Task: estimate the r²SCAN result for Ti₂WC₂ [Cm, monoclinic].
Answer: volume per atom 11.6 A^3/atom

Q: What does r²SCAN give for Li₇TaO₆ [R3, rhombohedral] ([0001] axis strained uniaxially by +1.2%)?
A: The static k value is 12.6.

Q: What does PET-OMAD-S+D3(BJ) (machine-learned potential) give for SrZrAs₂O₈ [C2/m, monoclinic] (at 12 gigapascals)?
A: The volume per atom is 12.1 A^3/atom.

Q: What does GGA-PBEsol give for TiPd₂Cu [I4/mmm, tetragonal] (at the lattice parameters of HfPd₂Cu)?
A: The electron-phonon resistivity at 300 K is 14.9 μΩ cm.

Q: What does HISS give for NbMo3Ru4 [P-6m2]?
A: The volume per atom is 14.4 A^3/atom.

Task: estimate the DFT-LDA result for Zr₄GeC₂S [P6̄m2, hexagonal].
Answer: mean density of states in a window of roughly ±0.2 eV centred on E_F 0.333 states/eV per atom

Task: estimate the DFT-LDA result for CsBC [P63/mmc] (remark: doubtful: it includes the strain energy of another functional's geometry).
Answer: ΔH_f 0.55 eV atom⁻¹

Task: estimate the HSE result for MnNiPdO₆ [P312, trigonal].
Answer: magnetic moment per atom 0.33 μB per atom

Task: estimate the MACE-MPA-0 (machine-learned potential) result for Zr₂Tl [I4/mmm, tetragonal].
Answer: elastic constant C11 90.68 GPa, elastic constant C12 112.1 GPa, elastic constant C13 91.63 GPa, elastic constant C33 158.3 GPa and elastic constant C44 74.10 GPa

Task: estimate the GFN1-xTB (tight binding) result for B₂NP [P4̄m2, tetragonal].
Answer: electron effective mass m* 0.63 m_e

Task: estimate the optB88-vdW result for CsCd₄P₂As [P4/mmm, tetragonal].
Answer: computed VBM–CBM gap 0.41 eV

Task: estimate the r²SCAN result for Au3Cu2In [P-6m2].
Answer: ΔH_f 0.08 eV atom⁻¹

Q: What does r²SCAN give for YbNi₄Zn [F4̄3m, cubic] (remark: 4f moments left out)?
A: The largest on-site spin moment is 0.362 Bohr magnetons.

Q: What does AM05 give for ScTi₂N₃ [Immm, orthorhombic]?
A: The volume per atom is 9.8 A^3/atom.

Task: estimate the MACE-MPA-0 (machine-learned potential) result for MgCdPd3Si [R3m] (+1.6% uniaxial strain along [1-100], other dimensions held).
Answer: strain energy E_s 2.237 meV per atom and uniaxial stress (tension positive) 2.667 GPa

Q: What does GGA-PBEsol give for Hg3ZnS3Te [Pm]?
A: The lowest zone-center optical phonon frequency (negative if imaginary) is 24.40 cm^-1.

Q: What does HSE give for Hg3Pb2Se5 [R3m]?
A: The computed E_g^dir is 0.620 eV.

Task: estimate the PET-MAD-S 1.6 (machine-learned potential) result for NbMo₂C [Cmcm, orthorhombic].
Answer: Hill shear modulus 98.75 GPa, VRH Young's modulus 258.9 GPa, isotropic Poisson ratio (VRH) 0.311, aggregate compressional wave velocity V_P 6.272 km s⁻¹, shear sound speed (polycrystalline) 3.285 km s⁻¹ and θ_D from the mean sound velocity 459.8 K

Task: estimate the rMS-RPBEl result for Ga2AlBN4 [R3m].
Answer: m_h* (harmonic average over directions) 0.532 m_e

Task: estimate the MACE-MPA-0 (machine-learned potential) result for CdAl5 [P-1] (remark: doubtful).
Answer: lowest zone-center optical phonon frequency (negative if imaginary) 55.63 cm^-1

Task: estimate the HSE result for Si₂CSn [Fmm2, orthorhombic] (-3% (010) biaxial strain).
Answer: volume per atom 17.7 A^3/atom

Q: What does r2SCAN-L give for InSb-IV [Cmcm] (-1.2% uniaxial strain along [001]) (remark: doubtful: it relaxed to a cell whose proportions differ from the given one's by over 8%)?
A: The computed VBM–CBM gap is 0.00 eV.
Experimentally, unstrained InSb (F-43m) has a band gap of 0.17 eV (298 K).

Task: estimate the GGA-PBEsol result for CaIn₂O₄ [Fd3̄m, cubic] (-3.6% biaxial (001) strain at constant perpendicular cell length).
Answer: strain energy E_s 34.20 meV per atom and average in-plane stress (tensile positive) -11.48 GPa

Task: estimate the HSE result for BaLaIr₂Ge₆ [Amm2, orthorhombic].
Answer: ΔH_f -0.71 eV atom⁻¹

Q: What does r²SCAN give for SnGeSi [C2/m, monoclinic] (-0.8% (100) biaxial strain)?
A: The lowest zone-center optical phonon frequency (negative if imaginary) is 59.84 cm^-1.

Task: estimate the r²SCAN result for CoCu₃ [R3̄m, rhombohedral].
Answer: lowest zone-center optical phonon frequency (negative if imaginary) 79.86 cm^-1

Q: What does HSE give for Ti3Pd5 [P4/mmm] (-1.5% biaxial strain in the (001) plane)?
A: The mean density of states in a window of roughly ±0.2 eV centred on E_F is 0.420 states/eV per atom, the strain energy E_s is 5.542 meV per atom and the average in-plane stress (tensile positive) is -3.880 GPa.

Task: estimate the MACE-MPA-0 (machine-learned potential) result for Bi₂SO₆ [Ccce, orthorhombic].
Answer: B_0 131 GPa

Task: estimate the HSE result for MgRuAs [P4/nmm].
Answer: ΔH_f -0.55 eV atom⁻¹

Task: estimate the v2-sregTM result for Hf₃ScTi₄As₄ [I4mm, tetragonal].
Answer: mean density of states in a window of roughly ±0.4 eV centred on E_F 0.556 states/eV per atom

Q: What does MACE-MPA-0 (machine-learned potential) give for HfSH₂ [Pmn2₁, orthorhombic]?
A: The ΔH_f is -0.92 eV atom⁻¹.

Task: estimate the GGA-PBEsol result for MnPd₅ [P6̄2m, hexagonal] (+6.75% shear, axes [11̄00] and [112̄0]) (remark: not the ground state).
Answer: magnetic moment per atom 0.80 μB per atom